| Compound | Space group | Case | Functional | Shortest Ag–O separation, defect charge -2 [angstrom] | Ag dopant offset from the lattice site at q = -2 [angstrom] |
|---|---|---|---|---|---|
| Aurivillius-phase SrBi2Ta2O9 | Cmc21 | Ag on Bi's site | HSE06 | 2.40 | 0.15 |